r2SCAN gives Y2Sc2O (P4/mmm) (at 6 gigapascals) a mean atomic volume of 20.3 A^3/atom.

Experimentally, unstrained UAs2 (P4/nmm) has an ordered moment of 1.61 μB (for U, neutron diffraction). r2SCAN gives UAs2 (Pnma) (+1.2% biaxial strain in the (100) plane) a D(E) averaged from about 0.4 eV below to about 0.4 eV above EF of 0.721 states/eV per atom, a spin polarization near EF of 83.37 % and a maximum site-projected spin moment of 2.040 Bohr magnetons.